SmI3 (space group R-3) by r2SCAN+rVV10 → E_f -1.62 eV per atom [experiment: formation enthalpy = -153.4 kcal/mol (298 K)]
triclinic Ni2FeCl7 (space group P1) by r2SCAN+rVV10 → E_f -1.10 eV per atom
hexagonal Ba5Al5Pb (space group P-6m2) by r2SCAN → E_f -0.44 eV per atom
RbCuMnF6 (space group P-1) by r2SCAN+U → E_f -2.50 eV per atom
triclinic KAu(IO3)4 (space group P1) by r2SCAN → E_f -0.46 eV per atom
rhombohedral BaFeO3 (space group R3m) by PBE+U → E_f -2.18 eV per atom
tetragonal MgZrN2 (space group I41/amd) by r2SCAN → E_f -1.62 eV per atom
Cu2SeS3 (space group Pm) by r2SCAN+rVV10 → E_f -0.18 eV per atom
rhombohedral KNiFeF6 (space group R-3m) by r2SCAN+U → E_f -2.63 eV per atom
antifluorite Rb2O (space group Fm-3m) by r2SCAN+U+rVV10 → E_f -1.14 eV per atom [experiment: formation enthalpy = -339 kJ/mol (298 K)]
K5Co2S6 (space group Cm) by r2SCAN → E_f -0.98 eV per atom
monoclinic U3O6F (space group C2/m) by r2SCAN → E_f -3.64 eV per atom